MS0 gives BaSrLaTaO6 (space group Cm) (remark: doubtful: the cell and its end members may not have kept one structure) an energy of mixing ΔE_mix (reference states: Ba2LaTaO6 and Sr2LaTaO6, both in space group C2/m) of 4.542 meV/atom.